Simulation summary

Ti2ON2 in P1, #1 by r2SCAN (remark: without LO-TO splitting) => highest zone-center phonon 801 cm-1
Mn3TeO6 in R-3, #148 by r2SCAN+U => lowest optical vibration at Γ 118 cm⁻¹